First-principles data

Within HSE06 hybrid DFT, Si interstitial defect near the interface between SiO2 and the underlying Si3N4 (2.4 Å into the amorphous Si3N4 from interface 1, bonded to 2 N + 1 O + 1 Si at charge +2, bonded to 2 N + 1 Si at charge -2) (remark: one site in one model; a metastable level; includes a wider rearrangement of the stack; the defect moves or rebonds away from this site; its depth differs with its charge; this method missed its lab check) is found to have an unrelaxed trap level (-1 → -2, initial-state geometry) above the valence band top of amorphous Si3N4 of 4.12 eV, an energy gained by relaxing the defect in charge state -2 from the geometry of charge state -1 of 0.84 eV, an unrelaxed trap level (-2 → -1, initial-state geometry) above the valence band top of amorphous Si3N4 of 2.41 eV, an energy gained by relaxing the defect in charge state -1 from the geometry of charge state -2 of 0.87 eV and a mass-weighted structural difference between the equilibrium geometries in charge states -1 and -2 of 2.3 amu^½ Å.
Within r2SCAN on r2SCAN+rVV10 geometries, a Sb atom (in C6H18ClGaSbSi2; bonded to Ga and 2 Si) of the adsorbed product of the step O-GaCl2* + Sb(SiMe3)3 → O-GaCl(Sb(SiMe3)2)* + SiMe3Cl (earlier: GaCl3 monomer binds at O-H and loses Cl as HCl) on (101)-oriented α-cristobalite SiO2 with a single-silanol surface concentration of 4.9 × 10¹⁴ cm⁻² (coverage 0.61 per nm²) (remark: the product may have lower forms; less sure, as electrons probably drifted into a level that the hole pulls down) is found to have a final-state partial charge on Sb from Bader analysis, including the charge of the core hole of -0.61 e and an adsorbate's uptake of Bader electrons in response to core ionisation (overstates the charge transfer) of 0.15.
Within r2SCAN ΔSCF, a vacancy paired with a F interstitial defect in diamond-cubic Ge in Fd-3m (at the measured lattice, charge -3, atom: Ge with 1 F at 1.79 Å and 3 Ge at 2.42 to 2.43 Å, 1.8 Å from the defect) (remark: such values missed their lab check; one k-point can split like atoms by about 0.3 eV) is found to have a ΔE_B(Ge 2p) relative to the perfect crystal of 0.04 eV, an initial-state component of the germanium 2p XPS chemical shift, referenced to the defect-free host of -0.21 eV and a final-state term of the Ge 2p CLS (referenced to the defect-free bulk) of 0.25 eV.
A Zr atom (bonded to 6 O at 2.04 to 2.21 Å; bonded to the added O; 3.1 Å into the monoclinic ZrO2(010) from the electrode's outer plane) at interstitial O (4.3 Å into the monoclinic ZrO2(010) from the electrode's outer plane) in a stack of monoclinic ZrO2(010) sandwiched between TiN(001) electrodes with an excess of 5.5 O atoms/nm² was studied in r2SCAN ΔSCF (remark: atoms' shifts narrowly missed their lab check; one small model of the interface; includes a wider rearrangement of the stack; without the defect, a final state screened by an electron from the metal, up to 1 eV under the poorly screened one; a final state screened by an electron from the metal, up to 1 eV under the poorly screened one), where its Zr 3d CLS vs. the same atom with the defect absent equals -0.44 eV.
Within r2SCAN+rVV10, an O atom (in C2CoNO3; bonded to N) of reacted Co(CO)3(NO) (split into C2CoNO3 (on Ir) and CO (on Ir)) on clean Ir(111) (coverage 0.98 per nm²) (remark: other products may be lower) is found to have a bond length d(O-N) of 1.18 Å and a height z (z = 0 at the top heavy atom of the adsorbate-free surface) of 3.0 Å.
the reactant complex of the gas-phase abstraction Ru(dmbd)(CO)3 + Br → Ru(CH3C(CH2)C(CH2)CH2)(CO)3 + HBr (doublet; dmbd: 2,3-dimethylbutadiene) was studied in PBE0-D3(BJ)//ωB97X-D3(BJ) (remark: not checked against measurements), where its enthalpy relative to the separated reactants at 298 K equals -86.4 kJ/mol.
C at the O position paired with W at the Hf position in monoclinic HfO2 in P2_1/c (charge -2, spin 1, on the O site with 4 Hf at a mean 2.20 Å, about C1 symmetry, nucleus: Hf with 7 O at 2.03 to 2.27 Å, 3.92 Å from the atom with the most spin) was studied in HSE06 hybrid DFT, where its net unpaired spin inside the atomic Voronoi polyhedron equals 0.008 electrons and its integrated d spin density inside the atomic PAW sphere equals 0.008 electrons.
Within r2SCAN meta-GGA, an O vacancy with extra N near the Si(001)/SiO2 interface, model 3 (1.8 Å into the amorphous SiO2 from interface 1) (remark: one site in one model; includes a wider rearrangement of the stack; the defect moves or rebonds away from this site; its depth differs with its charge; not checked against measurements) is found to have a binding energy of N relative to a free N atom (positive if bound), charge state 0 before and after binding of 6.59 eV, a binding energy relative to an isolated N atom with the Fermi level at Si midgap (positive = bound) of 6.59 eV and an energy required to remove N as a free atom with E_F at the bottom of the Si conduction band of 6.59 eV.